Calculated properties

[r²SCAN+U+rVV10] tetragonal CuO24Ra8W3Y4 [I4/mmm]: crystal density = 8.59 g/cc, formation energy with respect to competing phases = 6 meV atom⁻¹
[r²SCAN] orthorhombic Ga3Mn5 [Cmmm]: crystal density = 7.07 g/cc, formation energy with respect to competing phases = 20 meV atom⁻¹, cohesive energy = 3.26 eV/atom, density of states at the Fermi level = 0.59 per eV per atom
[r²SCAN] tetragonal As2MgNi4 [P42/mnm]: crystal density = 7.30 g/cc, formation energy with respect to competing phases = 11 meV atom⁻¹, cohesive energy = 4.05 eV/atom, density of states at the Fermi level = 0.50 per eV per atom
[r²SCAN] tetragonal CuGeZr4 [I422]: crystal density = 7.06 g/cc, formation energy with respect to competing phases = 28 meV atom⁻¹, cohesive energy = 5.53 eV/atom, density of states at the Fermi level = 1.22 per eV per atom
[r²SCAN] orthorhombic potassium tetrafluoroindate (KInF4) [Cmcm]: crystal density = 3.66 g/cc, formation energy with respect to competing phases = 9 meV atom⁻¹, cohesive energy = 4.06 eV/atom
[r²SCAN+U] triclinic Ni6O7 [P-1]: crystal density = 6.22 g/cc, formation energy with respect to competing phases = 56 meV atom⁻¹
[r²SCAN] cubic CsN2V [Fd-3m]: crystal density = 4.89 g/cc, formation energy with respect to competing phases = -198 meV atom⁻¹, cohesive energy = 4.70 eV/atom
[r²SCAN] rhombohedral In6O12Re [R-3]: crystal density = 7.57 g/cc, formation energy with respect to competing phases = 43 meV atom⁻¹, cohesive energy = 4.74 eV/atom
[r²SCAN+rVV10] NaLiZnTe2 [I-4m2]: crystal density = 4.45 g/cc, formation energy with respect to competing phases = 72 meV atom⁻¹, cohesive energy = 2.73 eV/atom
[r²SCAN] tetragonal Al4Cu2Fe [I4/mmm]: crystal density = 4.96 g/cc, formation energy with respect to competing phases = 51 meV atom⁻¹, cohesive energy = 4.04 eV/atom, density of states at the Fermi level = 0.29 per eV per atom
[PBEsol] Ti2GaN [P63/mmc]: crystal density = 5.88 g/cc, formation energy with respect to competing phases = -55 meV atom⁻¹, density of states at the Fermi level = 0.41 per eV per atom [lab value: density = 5.75 g/cm³ (theoretical density from lattice parameters)]
[r²SCAN] hexagonal HfTe [P-6m2]: crystal density = 10.80 g/cc, formation energy with respect to competing phases = 42 meV atom⁻¹, density of states at the Fermi level = 0.09 per eV per atom